[r²SCAN] As4CdGa4Se (R3m): hull distance = 24 meV per atom, cohesive energy E_c = 3.14 eV per atom, mass density = 5.37 g/cm³
[r²SCAN] S2ScTl (P6_3/mmc): hull distance = 0.0 meV per atom, cohesive energy E_c = 4.60 eV per atom, mass density = 5.61 g/cm³, E_form (SOC) = -1.556 eV per atom
[r2SCAN+U] GeV2O4F2 (Pnma): hull distance = 0.0 meV per atom, mass density = 4.44 g/cm³
[r2SCAN+rVV10] Bi5Nb3O15 (Pnc2): hull distance = 14 meV per atom, cohesive energy E_c = 5.42 eV per atom, mass density = 8.03 g/cm³, E_form (SOC) = -2.029 eV per atom